Calculated properties

Calculations on Y2Ir2Ga (No. 15) with r²SCAN yield a G-modulus of 39 GPa and an E of 105 GPa.
With r²SCAN, we obtain for HoNiAl4 (No. 63) a G-modulus of 67 GPa and an E of 165 GPa.